Simulation summary

We ran DFT-HSE06 on MnNaRb2F6 (100) (#139) (film 8.8 angstroms in thickness) and found that its mean distance to the nearest neighbour is 2.151 Å, its distance between the film's outermost nuclei is 8.428 Å and its shortest distance between two atoms is 1.813 Å.
When a neutral vacant Sn site (VSn) in SnInNi3Se2 (#166) (simulation box of 28 atoms) is calculated with optB88-vdW, the density of states within about 0.4 eV of the Fermi level is 0.570 states/eV per atom.
When Zn6Sr5 (#65) is calculated with r2SCAN+SOC, the density of states within about 0.4 eV of the Fermi level is 0.800 states/eV per atom.
We ran DFT-HSE06 on the (110) surface of FeIrCo4 (Pmmm) (6.2 Å film) (remark: not the ground state) and found that its density of states within about 0.2 eV of the Fermi level is 0.294 states/eV per atom, its spin polarisation near the Fermi level is -27.96 % and its largest spin moment on one atom is 3.219 μB.
When PtRhRu2 (110) (#99) (film 7.6 angstroms in thickness) is calculated with r2SCAN+rVV10, the work function is 5.21 eV.
When ordered ZnS0.25Se0.5Te0.25 (#38) is calculated with Stillinger-Weber (force field), the shear modulus (Hill average) is 34.15 GPa, the Young's modulus (Hill average) is 89.63 GPa, the highest zone-centre vibration of the computed cell is 413.5 cm⁻¹, the Poisson's ratio (Hill average) is 0.312, the longitudinal speed of sound in a polycrystal is 4.955 km/s and the transverse speed of sound in a polycrystal is 2.589 km/s.
We ran SevenNet-l3i5 (machine-learned potential) on V4CuNi3 (Fmm2) and found that its highest zone-centre vibration of the computed cell is 307.9 cm⁻¹ and its energy of mixing from VNi and VCu in the Pmma structure is 25.65 meV/atom.
When Zr4C3Si (#194) is calculated with DFT (LDA) (remark: doubtful), the density of states within about 0.4 eV of the Fermi level is 0.217 states/eV per atom.
When Ni2SrF6 (11-20) (#162) (film 10.4 angstroms in thickness) is calculated with DFT-HSE06, the surface energy is 0.63 J/m².
We ran DFT (LDA) on RuPdPtO6 (P312) and found that its density of states within about 0.4 eV of the Fermi level is 0.536 states/eV per atom, its spin polarisation near the Fermi level is -42.10 % and its largest spin moment on one atom is 0.869 μB.
When Fe2MnGe3 (#65) is calculated with BEEF-vdW, the density of states within about 0.4 eV of the Fermi level is 0.683 states/eV per atom, the spin polarisation near the Fermi level is -35.40 % and the largest spin moment on one atom is 2.073 μB.
We ran HISS on substitutional Mn on the vanadium site (Mn_V) (next to 1 Al, 7 Cr and 6 V) in AlCr5V6 (#12) (1/12 substitution) and found that its density of states within about 0.4 eV of the Fermi level is 0.501 states/eV per atom.
When RuPd3Si2Ge2 (Pm) is calculated with PET-MAD-S 1.6 (machine-learned potential), the transverse speed of sound in a polycrystal is 2.636 km/s and the elastic Debye temperature is 355.8 K.
When substitutional Bi on the Mg site (BiMg) in AlB2-type MgB2 (Bi doping level: 4.17%) is calculated with DFT-HSE06, the density of states within about 0.4 eV of the Fermi level is 0.179 states/eV per atom.
We ran TASK on ordered SnSTe0.5Se0.5 (#26) and found that its median energy of the optical transitions is 5.255 eV.
When a neutral vacant La site (VLa) (next to 1 Ir) in Ga2IrLa5 (#55) (simulation box of 32 atoms) is calculated with HSE12, the density of states within about 0.4 eV of the Fermi level is 0.666 states/eV per atom.
When substitutional Fe on the Ru site (FeRu) in Ir3RuCa2Si4 (#115) (1/4 substitution) is calculated with DFT-HSE06, the substitution energy is 2.43 eV.
We ran DFT-r2SCAN on a neutral Ga-on-N antisite in Sc7Ga3N2 (Cmmm) (24-atom cell, from the pure elements) and found that its formation energy is 6.26 eV.
We ran DFT-PBEsol on W substituting for Mo in Hf2MoO6 (P-1) (1 in 4) (remark: doubtful: the moment doesn't fit the electron count, so bands are partly filled on this k-mesh) and found that its net spin moment of the cell is 7.778 μB and its largest spin moment on one atom is 1.361 μB.
We ran DFT-HSE06 on AlCd2AgS4 (100) (#121) (film 14.3 angstroms in thickness) and found that its calculated band gap is 2.16 eV.
When the (010) surface of MgCdHgTe3 (Cm) (6.9 Å film) is calculated with HSEsol, the calculated band gap is 2.21 eV.
We ran DFT-r2SCAN on Bi2O2Se (001) (#15) (film 11.5 angstroms in thickness) and found that its surface energy is 0.43 J/m².
We ran DFT-r2SCAN on a neutral vacant Si site (VSi) (site 3 of 6) in Si5C (#115) (48-atom simulation cell, C-rich chemical potentials) (remark: doubtful) and found that its formation energy is 2.56 eV.
When Ag substituting for Cu in MgScCu2Ga2 (P-3m1) (1 in 12) is calculated with DFT-r2SCAN, the lattice constant a is 4.275 Å, the lattice constant c is 6.135 Å, the mean distance from the doped site to its 3 nearest neighbours is 2.572 Å and the change in volume per atom is 1.231 %.